Formula  System  Theory  Remark  ¹⁷O NMR quadrupolar coupling parameter C_Q [MHz]
a-InGaZnO4 obtained at a quenching rate of 270 K ps⁻¹  O atom (bonded to 3 In and 1 Ga; 2.65 Å from the defect) at an O vacancy (charge 0; the missing O was bonded to 2 In and 1 Ga; nearest metals Ga at 1.6 Å, In at 1.7 Å, In at 2.5 Å, In at 3.5 Å and In at 3.5 Å)  HSE06 on r2SCAN geometries  such values missed their lab check; a learned potential made the glass  3.21